First-principles data

formula & method & remark & result \\
\hline
single W atom on freestanding 1H-MoSe$_2$ monolayer with an Se divacancy formed by removing the top and bottom Se atoms of one column & HSE06+rVV10 on r2SCAN+rVV10 geometries & not checked against measurements; leaving the opening costs more & ΔE‡ for passage through the sheet, relative to the landing site 2.28 eV \\
one Co atom on free-standing monolayer 1H-WS2 with O in place of one S of the upper face & r2SCAN+rVV10 & not checked against measurements & penetration barrier from above, relative to the landing site 3.53 eV; bottom-to-top penetration barrier (E$_b$) from the as-landed adsorbed state 3.80 eV \\
Fe/1H-MoTe$_2$ monolayer with one upper-face Te monovacancy (one Fe atom, no substrate) & rev-vdW-DF2 on r2SCAN+rVV10 geometries & not checked against measurements; assumes that the spin changes freely & penetration barrier from above, relative to the landing site 2.81 eV; bottom-to-top penetration barrier (E$_b$) from the as-landed adsorbed state 0.01 eV \\
one potassium atom on an unsupported 1H-WSe$_2$ monolayer with two neighbouring columns of selenium removed & HSE06+rVV10 on r2SCAN+rVV10 geometries & not checked against measurements & ΔE‡ for passage through the sheet, relative to the landing site 1.92 eV \\
isolated Ag atom on suspended defect-free single-layer 2H-WSe$_2$, strained 6% biaxially in tension & RPBE on r2SCAN+rVV10 geometries & not checked against measurements & ΔE‡ for passage through the sheet, relative to the landing site 1.93 eV \\
one Ga adatom on unsupported monolayer graphene bearing a divacancy in the 555-777 configuration & rev-vdW-DF2 on r2SCAN+rVV10 geometries & not checked against measurements & ΔE‡ for passage through the sheet, relative to the landing site 5.56 eV \\
one Ti atom on free-standing single-layer h-BN with one missing B atom, under 6% biaxial tensile strain & RPBE on r2SCAN+rVV10 geometries & not checked against measurements & ΔE‡ for passage through the sheet, relative to the landing site 0.32 eV \\
one Ru atom on substrate-free monolayer 1H-WS$_2$ with an isolated O_S point defect in the top S sublayer & rev-vdW-DF2 on r2SCAN+rVV10 geometries & not checked against measurements; assumes that the spin changes freely & penetration barrier from above, relative to the landing site 3.22 eV; bottom-to-top penetration barrier (E$_b$) from the as-landed adsorbed state 3.62 eV \\
Re (single atom) / free-standing pristine 1L 1H-MoS$_2$ & rev-vdW-DF2 on r2SCAN+rVV10 geometries & not checked against measurements; the top is a crossing of two electronic states; a trap on the path costs more to leave; assumes that the spin changes freely & ΔE‡ for passage through the sheet, relative to the landing site 1.54 eV \\
lone Al atom on free-standing graphene with a divacancy edge-decorated by one H per rim atom (4 rim atoms) & r2SCAN+rVV10 & not checked against measurements & ΔE‡ for passage through the sheet, relative to the landing site 1.55 eV \\
single Ca atom on free-standing ML h-BN with an B-rich 5-7 tilt grain boundary (B-B bonds, misorientation 21.8°) & HSE06+rVV10 on r2SCAN+rVV10 geometries & not checked against measurements & penetration barrier from above, relative to the landing site 5.42 eV; bottom-to-top penetration barrier (E$_b$) from the as-landed adsorbed state 5.34 eV \\
single Y atom on suspended single-layer GaS with one V_S in the top face & rev-vdW-DF2 on r2SCAN+rVV10 geometries & not checked against measurements; a trap on the path costs more to leave; from below, a trap on the path costs more to leave; the highest hop lies on one face, not in the crossing; leaving the opening costs more & penetration barrier from above, relative to the landing site 1.13 eV; bottom-to-top penetration barrier (E$_b$) from the as-landed adsorbed state 0.50 eV \\
Ti single atom + 2 V_Se (adjacent, both top layer) in free-standing 1H-WSe$_2$ monolayer & RPBE on r2SCAN+rVV10 geometries & not checked against measurements; the top is a crossing of two electronic states & penetration barrier from above, relative to the landing site 3.45 eV; bottom-to-top penetration barrier (E$_b$) from the as-landed adsorbed state 0.56 eV \\
single Mg atom on free-standing ML h-BN with an N-rich 5-7 tilt grain boundary (N-N bonds, misorientation 21.8°) & r2SCAN+rVV10 & not checked against measurements; the highest hop lies on one face, not in the crossing & penetration barrier from above, relative to the landing site 1.72 eV; bottom-to-top penetration barrier (E$_b$) from the as-landed adsorbed state 2.05 eV \\
Au/1T-HfSe$_2$ monolayer with one upper-face Se monovacancy (one Au atom, no substrate) & RPBE on r2SCAN+rVV10 geometries & not checked against measurements & penetration barrier from above, relative to the landing site 3.25 eV; bottom-to-top penetration barrier (E$_b$) from the as-landed adsorbed state 0.78 eV \\
one Na adatom on freestanding monolayer h-BN with a ring vacancy of six atoms whose 6 edge atoms each bear one H & RPBE on r2SCAN+rVV10 geometries & not checked against measurements & ΔE‡ for passage through the sheet, relative to the landing site 1.11 eV \\